DFT results

wurtzite Al₀.₆₇Sc₀.₃₃N(0001) thin-film capacitor with its top and bottom Mo(110) electrodes shorted together, 8 cation planes thick, ordered alloy with zigzag chains of the rarer cation, at -1% biaxial strain, bcc Mo strained to fit the film, abrupt single-domain model, at the interface that the polarization points away from by r2SCAN+rVV10 (remark: not checked against measurements; the electrode is strained by up to 5.3%) → areal density of Sc(film)–Mo(electrode) contacts 14.8 per nm², smallest interatomic separation between film-side Sc and electrode-side Mo 2.79 Å, mean interfacial bond length between film Sc and electrode Mo 3.27 Å